Calculated properties

According to DD-PBE0 on r2SCAN geometries, an extra Ge atom in hydrogenated amorphous silicon carbonitride (SiCN:H) with 39% H (charge +1, Fermi level at mid-gap, mean over cells' lowest sites) (remark: not checked against measurements; the glass is a bond-switching model) has a solution energy with a gas-phase Ge atom as reference of -1.25 eV.